InGa3Al2N6 (R3), -3% biaxial strain in the (0001) plane by PBEsol → lattice constant a 5.405 Å, lattice parameter c 15.87 Å, mass per unit volume 5.734 g/cm^3, mean distance to the closest neighbouring atom 1.902 Å, min. Ga–1NN distance 1.905 Å, maximum first-shell Ga–neighbour separation r_max 1.948 Å
RuPbO3 (Pm-3m), on the lattice of BaRuO3 by PBEsol → mean distance to the closest neighbouring atom 2.150 Å, average distance from the Pb site to its 12 nearest neighbors 2.808 Å